Formula, Space group, Functional, Enthalpy of formation [eV/atom]
LiVF3, R-3, r²SCAN+U, -3.0
ScRh3B2, P6/mmm, DFT-PBE, -0.7
lithium copper oxide (LiCuO2), #156, DFT (r2SCAN), -1.2
RuMgLaBaO6, #7, DFT (r2SCAN), -2.7